DFT results

GaAl2P3 (space group P3m1), (11-20) surface, 9.6 Å film by LDA → surface formation energy 1.07 J m⁻²
Al6P2As3Sb (space group Cm, monoclinic) by r2SCAN → theoretical E_gap 1.13 eV
ordered In0.8Ga0.2As0.4Sb0.6(11-20) surface (space group R3m, rhombohedral), 8.9 Å film by PBEsol → ionisation energy 4.70 eV
Co6WTa (space group P4/mmm, tetragonal) by r2SCAN → electronic density of states near the Fermi level (within about 0.4 eV) 0.759 states/eV per atom
CoFe2Mn(11-20) surface (space group P3m1, trigonal), 4.9 Å film by PBEsol (remark: doubtful: the cells may differ in a second way, such as a distortion that only some of them made, so their differences needn't come from the stated change) → surface formation energy 3.84 J m⁻²
D03 GaFe3(1 1 0) surface, 8.0 Å film by PBEsol → net magnetic moment μ 1.66 μB/atom
Li8H6O6BrCl (space group Pm, monoclinic) by PBE → mean separation ⟨d⟩ between bromine and its 7 closest neighbors 2.622 Å, mean separation ⟨d⟩ between chlorine and its 7 closest neighbors 2.586 Å
ordered Sn0.5Si0.25Ge0.25O2 (space group Immm, orthorhombic), phosphorus substituting for oxygen (P_O) (next to 1 Ge, 1 Si and 1 Sn), 1 in 16 by r2SCAN → cell parameter a 6.456 Å, b lattice parameter 6.227 Å, c-axis lattice parameter 6.793 Å, ⟨d⟩ from the doped site to its 3 NNs 2.304 Å, ΔV_atom/V_atom 10.17 %
ordered LiSe0.25S0.75 (space group P3m1, trigonal) by PBE0@PBE → theoretical E_gap 2.39 eV
AlGa2P2As(11-20) surface (space group P3m1, trigonal), 5.9 Å film by PBEsol → ionisation energy 5.38 eV
ordered RuGe0.5Si0.5(1 0 0) surface (space group P21, monoclinic), 9.6 Å film by r2SCAN → surface formation energy 1.95 J m⁻²
FeOCl (space group Pmmn), sheet, 2 layers by optB88-vdW (remark: not the ground state) → electronic density of states near the Fermi level (within about 0.2 eV) 0.940 states/eV per atom, spin polarisation in the vicinity of the Fermi level -38.82 %, largest local spin magnetic moment μ_spin 3.600 μB
Al3LuO6 (space group R3, rhombohedral) by r2SCAN → cell parameter a 4.996 Å, c-axis lattice parameter 13.21 Å
ZrSi3O8 (space group Fmm2, orthorhombic) by PBE → cell volume per atom 20.9 Å^3/atom
Na2Cs2PBr (space group P4mm, tetragonal), lead substituting for sodium (Pb_Na), 25% Pb by r2SCAN → net spin magnetisation per cell 1 μB, largest local spin magnetic moment μ_spin 0.115 μB
Rh3Pt5 (space group I4/mmm, tetragonal) by PBE → bulk modulus 252 GPa
ordered InP0.75As0.25 (space group R3m, rhombohedral), neutral antisite arsenic on the indium sublattice (As_In) (site 2 of 4), under +1% of biaxial strain in the (0001) plane ({111} on the underlying cubic axes), 32-atom cell, from the pure elements by vdW-DF-C09 (remark: doubtful: it includes the strain energy of another functional's geometry) → E_form 1.75 eV
diamond (carbon), (1 1 1)-oriented surface, 18.5 Å film, hydrogen-capped by LDA → CBM depth below vacuum 0.98 eV
CdHgSeTe (space group P3m1) by r2SCAN → formation energy from the elements -0.41 eV per atom
face-centered cubic cadmium(0 0 1) surface, 13.5 Å film by revPBE+D3(BJ) (remark: doubtful) → electronic density of states near the Fermi level (within about 0.2 eV) 0.365 states/eV per atom
rock-salt nickel(II) oxide(1 1 0) surface, 7.2 Å film by optB86b-vdW (remark: doubtful) → electronic density of states near the Fermi level (within about 0.2 eV) 1.010 states/eV per atom
GaSe, neutral Ga-on-Se antisite in a sheet, 36-atom cell, Se-rich by PET-OMat-S (machine-learned potential) → E_form 3.99 eV
Sn2ZrGeSi2N8 (space group Pm, monoclinic) by PBEsol → density 4.988 g/cm3, average nearest-neighbor distance ⟨d_NN⟩ 1.847 Å, cell parameter a 8.140 Å, b lattice parameter 3.175 Å, c-axis lattice parameter 8.344 Å, conventional unit-cell parameter β 118.5 degrees
Al3Cu(0 1 0) surface (space group C2/m, monoclinic), 5.6 Å film by LDA → electronic density of states near the Fermi level (within about 0.2 eV) 0.396 states/eV per atom